r²SCAN+SOC predicts that an Ir₂Pt(0001) slab (P-3m1) (6.7 Å film) has a surface energy σ of 2.70 J/m^2.
rVV10 predicts that a freestanding sheet of ordered PtS₀.₅Se₀.₇₅Te₀.₇₅ (Cm) (1 layer) (remark: doubtful) has an ionization energy of 4.42 eV.
TASK gives selenium incorporated on the bromine sublattice (Se_Br) in KHBr₂ (I4/mcm) (1 in 16) a total magnetization of the cell of 1 Bohr magnetons and a largest local magnetic moment (spin contribution) of 0.566 Bohr magnetons.
r²SCAN+D3(BJ)-ATM gives a freestanding sheet of SnSSe (C2/m) (2 layers) (remark: doubtful) an average electron effective mass of 0.35 m_0.
r2SCAN predicts that iodine incorporated on the chlorine sublattice (I_Cl) (site 1 of 2) in Cs₂NiBrCl₅ (I4mm) (20% I) has a length of lattice vector a of 8.018 angstrom, a lattice parameter c of 8.762 angstrom, an average distance from the impurity site to its closest neighbour of 2.682 angstrom and a relative change in volume per atom of 3.559 %.
r²SCAN+SOC gives an ordered TaW₀.₅Mo₀.₅C₂(11-20) slab (P3m1) (5.9 Å film) (remark: doubtful: it includes the strain energy of another functional's geometry) a surface energy σ of 3.21 J/m^2.
r²SCAN+SOC predicts that a MgLaAgIn(110) slab (F-43m) (10.3 Å film) has a surface energy σ of 0.86 J/m^2.
PBEsol gives the (11-20) surface of CsScGeBr6 (P312) (10.5 Å film) a theoretical min. direct gap of 2.635 eV.